{"compound": "Sn2Cu2YBa", "space_group": "P-3m1", "system": "same cell size and shape as BaYCu2Pb2", "method": "SCAN", "computed electronic band gap [eV]": 0.00}
{"compound": "ZnHg2CdS4", "space_group": "P1", "method": "MN15", "computed electronic band gap [eV]": 2.70}
{"compound": "LiMgPdSn-type CoFeCrGe", "system": "+1.6% biaxial (001) strain at constant perpendicular cell length", "method": "SCAN+rVV10", "remark": "doubtful", "computed electronic band gap [eV]": 0.00}
{"compound": "Ga2CuNaTe4", "space_group": "I-42m", "method": "DFT (PBEsol)", "computed electronic band gap [eV]": 0.00}
{"compound": "C7H5P", "space_group": "Pc", "system": "at 0.5 gigapascals", "method": "HSE06+D3", "computed electronic band gap [eV]": 3.63}
{"compound": "Zn3STe2", "space_group": "P3m1", "method": "HSE06 hybrid DFT", "computed electronic band gap [eV]": 1.22}
{"compound": "Ti2PbBaO6", "space_group": "Amm2", "system": "at 5 gigapascals", "method": "HSE06 hybrid DFT", "computed electronic band gap [eV]": 3.26}
{"compound": "Zn2Ga3AlIn2", "space_group": "Immm", "method": "LAK", "computed electronic band gap [eV]": 0.00}
{"compound": "WTa2S2Se4", "space_group": "P3m1", "method": "rev-vdW-DF2", "computed electronic band gap [eV]": 0.00}
{"compound": "PNS2Cl6", "space_group": "Immm", "method": "evGW0@r²SCAN", "computed electronic band gap [eV]": 4.56}
{"compound": "Si3CO8", "space_group": "C2", "method": "HSE06 hybrid DFT", "computed electronic band gap [eV]": 8.00}
{"compound": "Ag3Co4", "space_group": "I4/mmm", "method": "DFT (PBEsol)", "computed electronic band gap [eV]": 0.00}
{"compound": "KAlSeTe", "space_group": "P2221", "method": "HSE06 hybrid DFT", "computed electronic band gap [eV]": 3.05}
{"compound": "Ga4Cu2La3", "space_group": "C2/m", "method": "HSE12", "computed electronic band gap [eV]": 0.00}
{"compound": "Pt5Mo3", "space_group": "P4/mmm", "method": "r²SCAN+rVV10", "computed electronic band gap [eV]": 0.00}
{"compound": "TiPt3S8", "space_group": "P-3m1", "method": "DFT (PBEsol)", "computed electronic band gap [eV]": 0.16}
{"compound": "InTlKF7", "space_group": "Immm", "system": "Imm2 site ordering, fraction of unlike pairs = 100%", "method": "B1WC", "computed electronic band gap [eV]": 4.31}
{"compound": "OsSc2LiO6", "space_group": "P2_1/c", "method": "GW (G0W0@r²SCAN)", "computed electronic band gap [eV]": 1.92}
{"compound": "AuAgSrSiTe3Se", "space_group": "P1", "method": "SCAN", "computed electronic band gap [eV]": 0.82}
{"compound": "Co4Sb4SeS3", "space_group": "R3", "system": "same cell size and shape as Ir4Sb4SeS3", "method": "rMGGAC", "computed electronic band gap [eV]": 1.02}
{"compound": "Al2B6N5P3", "space_group": "P3m1", "system": "+2% uniaxial deformation along [1-100], cell otherwise fixed", "method": "HSE06 hybrid DFT", "computed electronic band gap [eV]": 1.05}
{"compound": "8H-ZnS", "space_group": "P63mc", "method": "HSE06 hybrid DFT", "computed electronic band gap [eV]": 3.32, "experiment": "band gap 3.83 eV (8H)"}
{"compound": "Ti4ZrS10", "space_group": "P-3m1", "method": "rev-vdW-DF2", "computed electronic band gap [eV]": 0.00}
{"compound": "AlAuGeSe4", "space_group": "I-4", "system": "same cell size and shape as AuAlSiSe4", "method": "HSE06 hybrid DFT", "computed electronic band gap [eV]": 1.93}